Calculated properties

hexagonal MoTe$_2$, Pd$_{Mo}$ defect; DFT-HSE06 (remark: this charge state isn't settled); distance from the Pd atom to its nearest neighbour, Te (charge +1): 2.66 Å; displacement of the Pd atom from the lattice site (charge +1): 0.29 Å; distance from the Pd atom to its nearest neighbour, Te (charge 0): 2.67 Å; displacement of the Pd atom from the lattice site (charge 0): 0.04 Å; distance from the Pd atom to its nearest neighbour, Te (charge -1): 2.66 Å; displacement of the Pd atom from the lattice site (charge -1): 0.10 Å